Computed values

PBEsol predicts that GeBiSbSe4 (space group I-4m2) has a lowest optical-branch frequency at the BZ center (negative for an imaginary mode) of -84.23 cm^-1.
SevenNet-l3i5 (machine-learned potential) gives TiSnS$_{4}$ (space group Imma, #74) (remark: without LO-TO splitting) a highest Γ-point phonon frequency of 327 cm^-1.
optB86b-vdW predicts that HfTiRuN3 (space group P3m1) has a DOS near E$_{F}$ (about ±0.2 eV) of 0.440 states/eV per atom.
SevenNet-l3i5 (machine-learned potential) gives Pt$_{3}$NiGe$_{2}$Si$_{2}$ (space group Pm, #6) (remark: without LO-TO splitting) a highest Γ-point phonon frequency of 362 cm^-1.